r2SCAN meta-GGA predicts that Sr2CaPd6Pt3 in R-3m has a C_abs/V of a small sphere in water (400–700 nm) of 19 μm²/μm³ and a C_abs/V of a small sphere in water (700–1350 nm) of 4.8 μm²/μm³.
r2SCAN meta-GGA gives Sc5ZrAs6 in C2/m a C_abs/V of a small sphere in water (400–700 nm) of 12 μm²/μm³ and a C_abs/V of a small sphere in water (700–1350 nm) of 5.8 μm²/μm³.
r2SCAN+rVV10 gives PrAgSb2 in P4/nmm a C_abs/V of a small sphere in water (400–700 nm) of 14 μm²/μm³ and a C_abs/V of a small sphere in water (700–1350 nm) of 6.6 μm²/μm³.
r2SCAN meta-GGA gives CaScZn4 in F-43m a C_abs/V of a small sphere in water (400–700 nm) of 29 μm²/μm³ and a C_abs/V of a small sphere in water (700–1350 nm) of 3.5 μm²/μm³.
r2SCAN meta-GGA predicts that Y2RhAuC in P4/mmm has a C_abs/V of a small sphere in water (400–700 nm) of 19 μm²/μm³ and a C_abs/V of a small sphere in water (700–1350 nm) of 7.5 μm²/μm³.
r2SCAN meta-GGA predicts that La5Zn5Ga2 in C2/m has a C_abs/V of a small sphere in water (400–700 nm) of 22 μm²/μm³ and a C_abs/V of a small sphere in water (700–1350 nm) of 5.8 μm²/μm³.
r2SCAN meta-GGA gives ZrTiRu in Cmcm a C_abs/V of a small sphere in water (400–700 nm) of 11 μm²/μm³ and a C_abs/V of a small sphere in water (700–1350 nm) of 3.6 μm²/μm³.
r2SCAN meta-GGA predicts that LaNiCuAl5 in Imm2 has a C_abs/V of a small sphere in water (400–700 nm) of 12 μm²/μm³ and a C_abs/V of a small sphere in water (700–1350 nm) of 4.4 μm²/μm³.
r2SCAN meta-GGA predicts that Zr6As2O in C2/m has a C_abs/V of a small sphere in water (400–700 nm) of 15 μm²/μm³ and a C_abs/V of a small sphere in water (700–1350 nm) of 5.1 μm²/μm³.
r2SCAN meta-GGA gives NaPbTi2O6 in C2/c a C_abs/V of a small sphere in water (400–700 nm) of 3.1 μm²/μm³ and a C_abs/V of a small sphere in water (700–1350 nm) of 0.16 μm²/μm³.
r2SCAN meta-GGA predicts that ScRuGe in Pnma has a C_abs/V of a small sphere in water (400–700 nm) of 14 μm²/μm³ and a C_abs/V of a small sphere in water (700–1350 nm) of 5.3 μm²/μm³.
r2SCAN meta-GGA gives Hg2Cd in I4/mmm a C_abs/V of a small sphere in water (400–700 nm) of 13 μm²/μm³ and a C_abs/V of a small sphere in water (700–1350 nm) of 2.9 μm²/μm³.
r2SCAN meta-GGA gives Y2Ni12Si7 in P-6 a C_abs/V of a small sphere in water (400–700 nm) of 20 μm²/μm³ and a C_abs/V of a small sphere in water (700–1350 nm) of 5.8 μm²/μm³.
r2SCAN meta-GGA gives ScCo2B2C in I4/mmm a C_abs/V of a small sphere in water (400–700 nm) of 17 μm²/μm³ and a C_abs/V of a small sphere in water (700–1350 nm) of 4.1 μm²/μm³.
r2SCAN meta-GGA gives ZrMoMn4 in F-43m a C_abs/V of a small sphere in water (400–700 nm) of 11 μm²/μm³ and a C_abs/V of a small sphere in water (700–1350 nm) of 3.8 μm²/μm³.
r2SCAN meta-GGA gives α-VIr in Cmmm a C_abs/V of a small sphere in water (400–700 nm) of 5.8 μm²/μm³ and a C_abs/V of a small sphere in water (700–1350 nm) of 1.9 μm²/μm³.